Simulation summary

Compound	Symmetry	Case	Method	Computed gap at face [eV]
AsCa2OSbSr2	I4mm	(210) facet, AsCa2OSbSr2-terminated, with AsCa2OSbSr2 beneath	r2SCAN+rVV10	0.31
H-lanthanum borate	-	(11-1) facet, O-terminated, with O and O beneath	r2SCAN	4.54